Computed values

* OH-terminated amorphous InGaZnO4 (6.9 OH nm⁻²), adsorbed product of the step O-SnBr3* + H2O → O-SnBr2(OH)* + HBr (earlier: SnBr4 binds at O-H and loses Br as HBr), θ = 0.86 nm⁻²: r²SCAN on r²SCAN+rVV10 geometries (remark: one small patch, and a learned potential made the glass; the surface is metastable, as it has a lower form; the product may have lower forms) vacuum-level shift upon adsorption (vs. the adsorbate-free surface) 0.70 eV
* H–Ge(100)(2×1) with one Ge–H bond per dimer atom, reacted GaMe3 (split into C2H6Ga (on Ge) and CH3 (on Ge)), θ = 0.78 nm⁻²: r²SCAN on r²SCAN+rVV10 geometries (remark: other products may be lower) vacuum-level shift upon adsorption (vs. the adsorbate-free surface) -0.39 eV
* OH-terminated amorphous HfO2 (6.7 OH nm⁻²), intact adsorbed SiH2(NMe2)2, θ = 0.84 nm⁻²: r²SCAN on r²SCAN+rVV10 geometries (remark: one small patch, and a learned potential made the glass) vacuum-level shift upon adsorption (vs. the adsorbate-free surface) -0.18 eV
* surface-hydroxylated anatase TiO2(001) (4.7 OH_t/nm²), adsorbed atomic O, θ = 0.78 nm⁻²: r²SCAN on r²SCAN+rVV10 geometries (remark: the real surface's full reconstruction is left out; a bond of the surface opens) vacuum-level shift upon adsorption (vs. the adsorbate-free surface) 0.04 eV
* Si(100)-(2×1), with one H on each dimer atom, adsorbed product of the step Si-H* + SbCl3 → Si-SbCl2* + HCl, coverage 0.85 per nm²: r²SCAN on r²SCAN+rVV10 geometries (remark: the product may have lower forms) vacuum-level shift upon adsorption (vs. the adsorbate-free surface) -0.03 eV
* bare Si0.5Ge0.5(100), with buckled dimers (p(2×2)), intact adsorbed Si2Cl6, coverage 0.82 per nm²: r²SCAN on r²SCAN+rVV10 geometries (remark: one random arrangement of the alloy; at best metastable, as a reacted form is lower) vacuum-level shift upon adsorption (vs. the adsorbate-free surface) 0.43 eV
* α-cristobalite SiO2(101) slab with single (Q3) silanols at a coverage of 4.9 nm⁻², intact adsorbed Zr(NEtMe)4, θ = 0.61 nm⁻²: r²SCAN on r²SCAN+rVV10 geometries (remark: at best metastable, as a reacted form is lower) vacuum-level shift upon adsorption (vs. the adsorbate-free surface) -0.58 eV
* (-111)-oriented monoclinic ZrO2 after surface hydroxylation (4.5 × 10¹⁴ OH/cm² in bridging sites), reacted Ta(NMe2)5 (turned into C10H31N5Ta (with H from the slab, on O)), θ = 0.75 nm⁻²: r²SCAN on r²SCAN+rVV10 geometries (remark: other products may be lower) vacuum-level shift upon adsorption (vs. the adsorbate-free surface) -0.57 eV
* clean InAs(110) slab, adsorbed product of the step N2H4 → NHNH2* + H* (N2H4 dissociates at a bond to H), θ = 0.64 nm⁻²: r²SCAN on r²SCAN+rVV10 geometries (remark: the product may have lower forms) vacuum-level shift upon adsorption (vs. the adsorbate-free surface) -0.24 eV
* bare zinc-blende ZnS(110), intact adsorbed EtSH, θ = 0.82 nm⁻²: r²SCAN on r²SCAN+rVV10 geometries vacuum-level shift upon adsorption (vs. the adsorbate-free surface) -0.61 eV
* hydroxylated wurtzite ZnO(0001), with 5.6 bridging OH per nm², intact adsorbed SiF4, coverage 0.92 per nm²: r²SCAN on r²SCAN+rVV10 geometries (remark: the slab has an unscreened polarization field; a bond of the surface opens) vacuum-level shift upon adsorption (vs. the adsorbate-free surface) 1.49 eV
* hydroxylated hexagonal La2O3(0001) (10.0 OH/nm²), intact adsorbed pyridine, θ = 0.83 nm⁻²: r²SCAN on r²SCAN+rVV10 geometries (remark: one of several forms of this termination; the surface is metastable, as it has a lower form) vacuum-level shift upon adsorption (vs. the adsorbate-free surface) -0.30 eV
* bare AlN(10-10), reacted GaEt3 (split into C4H10Ga (on Al and N) and C2H5 (on Al)), coverage 1.08 per nm²: r²SCAN on r²SCAN+rVV10 geometries (remark: other products may be lower) vacuum-level shift upon adsorption (vs. the adsorbate-free surface) -0.62 eV
* hydroxyl-covered α-Al2O3(0001) bearing 5.1 bridging and 5.1 terminal OH per nm², intact adsorbed acetylacetone (enol), θ = 0.73 nm⁻²: r²SCAN on r²SCAN+rVV10 geometries (remark: a bond of the surface opens) vacuum-level shift upon adsorption (vs. the adsorbate-free surface) -1.50 eV
* β-Si3N4(0001) slab terminated by 6.0 NH2 and 6.0 NH per square nanometer of surface, intact adsorbed Ti(NMe2)4, θ = 0.67 nm⁻²: r²SCAN on r²SCAN+rVV10 geometries vacuum-level shift upon adsorption (vs. the adsorbate-free surface) -0.08 eV
* bare bixbyite In2O3(111), intact adsorbed MoO2Cl2, coverage 0.56 per nm²: r²SCAN on r²SCAN+rVV10 geometries (remark: at best metastable, as a reacted form is lower) vacuum-level shift upon adsorption (vs. the adsorbate-free surface) 0.43 eV